First-principles data

Fe₅Co₆Al (space group Immm, #71), (0 0 1) face, top layer Fe₂Co₂, then Fe₂Co₂ by r²SCAN → work function 4.9 eV
Cu₂ZnSnTeSe₃ (space group Cm, #8), (1 1 0) face, top layer a half layer of Te, then Zn by r2SCAN+rVV10 → work function 5.1 eV
Sc₂TiRh₅B₂ (space group P4/mbm, #127), (1 1 0) face, top layer Sc (out of ScRh₂), then 2 Rh, Sc₂Rh₂B₂, 2 Rh, B, ScRh₂ and 2 Ti by r²SCAN → work function 4.4 eV
CeCo2Ge2 (space group I4/mmm), (101) surface, ending in Co over Ge by r²SCAN → work function 4.8 eV
Mg3GeN (space group Pm-3m), (111) surface, ending in half a plane of N over Mg3Ge by r²SCAN → work function 4.3 eV
hexagonal palladium monotelluride, (101̄0) face, top layer Te, then 2 Pd by r²SCAN → work function 4.9 eV
ordered Hf₀.₂Zr₀.₈Zn (space group P4/mmm, #123), (0 0 1) face, top layer Zn, then Zr, Zn and Hf by r²SCAN → work function 4.2 eV
DyNi₂P₂ (space group I4/mmm, #139), (0 0 1) face, top layer a half layer of Dy, then P by r²SCAN → work function 2.8 eV
Y₃MgZn₄ (space group R3̄m, #166), (101̄1) face, top layer Zn, then Mg by r²SCAN → work function 4.0 eV
LaPd₂Ge₂ (space group I4/mmm, #139), (1 0 1) face, top layer La, then Pd by r²SCAN → work function 2.2 eV
EuGe₂ (europium digermanide) (space group Cmmm, #65), (1 1 0) face, top layer Ge, then Eu by r²SCAN → work function 4.4 eV
TiCrAs (space group P6̄2m, #189), (0001) face, top layer Cr₃As₂, then Ti₃As by r²SCAN → work function 4.1 eV